Computed values

Formula	Space group	System	Functional	Remark	Magnetic moment per atom [Bohr magnetons per atom]	observed
VPtS4	P2/m	-	vdW-DF-C09	-	0.17	-
Na2MnTeO6	R3	spins antiparallel between neighbouring (10-11) planes	DFT-HSE06	-	0.00	-
Fe5CoPd2Ni2	P4/mmm	-	HISS	-	2.00	-
Ba2NdRuO6	Fm-3m	-	DFT-PBEsol	doubtful: the run may have ended in a false, metastable or unconverged electronic or spin state	0.14	-
CrInTe4	P2/m	-	M06-SX	-	0.00	-
Fe2IrRh3Pt3	Cm	+1% biaxial strain in the (010) plane	DFT-PBEsol	not the ground state	0.71	-
Fe2Cu3Ge	P63/mmc	-	MS2	-	0.90	-
PtFe15	Pm-3m	-	DFT-PBEsol	-	2.22	-
NpAsTe	P4/nmm	-	DFT (LDA)	-	1.18	-
CsFeI2Br	C2/m	uud spin arrangement	DFT-HSE06	-	0.27	-
VPb2	Fddd	in the unit cell of TaPb2	DFT-PBEsol	-	0.04	-
Mn3Ga	P63/mmc	pressure: 4 GPa	DFT-PBEsol	not the ground state	0.75	Mn3Ga (D022, I4/mmm) at ambient pressure: saturation moment per atom 0.26 μB
Fe3Pt	Pm-3n	uud spin arrangement	DFT (LDA)	-	0.77	Fe3Pt (Cu3Au type, Pm-3m): saturation moment per atom 2.24 μB (0 K, ordered state)
Mo3Co4Sn2	P-3m1	strained +3.38% in shear between [1-100] and [0001]	DFT-r2SCAN	-	0.81	-
Fe3Al5	Cmmm	-	DFT-r2SCAN	-	0.60	-
MnRhNiGa	Pmmm	-	WC	-	1.10	-
ScNbMnFe	F-43m	-	TM	-	0.06	-
Ni7Cu2	P-62m	-	DFT-r2SCAN	-	0.53	-
V2Ni3	Cmcm	-	DFT-HSE06	-	0.72	-
Fe4Co3PdB4	Amm2	strained +1.8% in shear between [100] and [010]	DFT-r2SCAN	-	1.11	-
CuGe2O5	P-1	-	DFT-PBEsol	-	0.12	-
SmScSi	I4/mmm	under biaxial strain of -1.2% in the (100) plane	DFT-PBEsol	-	2.02	-
In2CuMnS4	Amm2	-	HSEsol	-	0.53	-
WRhCoCu	F-43m	-	DFT-PBEsol	-	0.14	-
ReAu3Cu	C2/c	under biaxial strain of -1% in the (100) plane	DFT-r2SCAN	-	0.44	-
CsUZrTe5	Pmma	strained +0.75% in shear between [001] and [010]	PBEsol+SOC	doubtful	0.17	-
praseodymium oxyselenide	P-3m1	in the unit cell of Pr2O2S	HSEsol	-	0.80	-
FeNi5	Cmmm	in the unit cell of FePd5	r2SCAN+rVV10	-	1.19	-
LaCoSi	P4/nmm	-	DFT-PBEsol	-	0.10	-
RuFe3Zn4	P4/mmm	-	DFT-HSE06	doubtful: the cell isn't fully relaxed	1.17	-
PuZn2	Fd-3m	-	rev-vdW-DF2	-	1.79	-
Mn4Co8SnPb3	Pm-3m	+1.6% axial strain in the [001] direction	DFT-PBEsol	-	1.27	-